Simulation summary

1. SnPb3O6 (space group R3): HSE06 effective mass of electrons 0.78 m₀
2. orthorhombic GaAlBP₃ (space group Imm2, no. 44): RPA@r2SCAN E_f -0.40 eV atom⁻¹